Calculated properties

PbZnTe2 [P-6m2] was studied in PBE+D3(BJ), where its volume per atom equals 36.1 Å3/atom.